Calculated properties

AlScSb2 (R3m, no. 160), neutral aluminum-on-antimony antisite (Al_Sb) (next to 3 Al and 1 Sc), pure-element reservoirs, 28-atom supercell
functional: GGA-PBE
E_form: 2.37 eV